Computed values

baddeleyite-type hafnium oxide, complex of Ca incorporated on the Hf sublattice and a F interstitial (Ca_Hf–F_i), spin-polarized, total moment 1 μB at charge state -2 and 0 μB at charge state -3, not the lowest-energy structure but a metastable one at charge state -3 | HISS (remark: one charge is never the lowest (negative U); the host also self-traps holes; such values missed their lab check) | photon energy of vertical emission on hole capture at charge -3, if radiative 1.22 eV | Franck-Condon photoionization energy for hole release from charge -2 4.78 eV
4H-SiC (P63mc), vanadium (V, which isn't a vacancy) on Si's site next to a vacancy of C, on the hexagonal site of C and the quasi-cubic site of Si, net spin 0 μB at charge -1 and 1 μB at charge -2, in a metastable form at charge -1 | HISS (remark: may be a broken-symmetry spin state; such barriers missed their lab check, and real ones can be far lower) | classical electron capture barrier at charge -1 from the configuration coordinate diagram 0.17 eV | Marcus barrier for electron capture in charge state -1 0.14 eV | Marcus hole-capture barrier, q = -2 2.10 eV
(100) silicon with a 2×1 dimer reconstruction and every dimer atom singly F-terminated, etch step (*O)(*Si)(*SiF)SiF + HF(g) → (*O)(*Si)SiF2 + *SiHF (HF breaking the Si-Si dimer bond; O inserted in one of its back bonds), simulation cell of 1.18 nm² | HSE06-D3(BJ)//r2SCAN+rVV10 (remark: not checked against measurements) | ΔE_ads prior to reaction (< 0 when bound) -0.36 eV
amorphous InGaZnO4, In atom (bonded to 5 O and 1 H; to 6 O without the defect; 2.25 Å from the defect) at an O vacancy with one H 3.4 Å away (charge -1; as H on metal; the missing O was bonded to 3 In and 1 Ga; the metals nearest to the vacant site are Ga at 1.5 Å, Zn at 1.9 Å, Ga at 2.2 Å, Zn at 3.2 Å and Ga at 3.3 Å) | r²SCAN (remark: not checked against measurements; a learned potential made the glass; metals trap two of the electrons, and in HSE06 such forms are almost never as stable as charge +1; without the cell's charged background, about 0.2 eV higher per unit of positive charge; with the core hole its sign may differ) | In 1s XPS binding energy shift (initial-state approximation) referenced to the mean of all In sites in the defect-free film 0.25 eV | In 1s binding energy shift without final-state effects, relative to the same atom in the absence of the defect 0.37 eV